Bi2SiSnTe6 [P31m]; PET-OMat-S (machine-learned potential) (remark: doubtful: it includes the strain energy of another functional's geometry); ΔH_mix relative to SnBiTe3 (P-31m) and SiBiTe3 (P-31m) 5.083 meV per atom